Computed values

Q: What does HSE give for an N atom (bonded to 3 Ga at 1.81 to 1.89 Å; 2.7 Å from the defect's centre; 1.2 Å into the GaN from the interface at the N face (000-1) of GaN) at an N vacancy (charge +3; 3.3 Å into the GaN from the interface at the N face (000-1) of GaN) in a stack of Si3N4/GaN stack with interfaces on the polar GaN faces (remark: one small model of the interface)?
A: The intrinsic-atomic-orbital (IAO) charge of N (ground state) is -0.87 e.

Task: estimate the HSE result for an added N atom (bonded to 3 Al at 1.85 to 1.86 Å; 1.4 Å into the amorphous Al2O3 from the interface) at an O vacancy with added N (charge 0; spin moment 1 μB; 1.4 Å into the amorphous Al2O3 from the interface) in a stack of amorphous InGaZnO4 capped with amorphous Al2O3 (remark: one small model of the interface).
Answer: intrinsic-atomic-orbital (IAO) charge of N (ground state) -0.77 e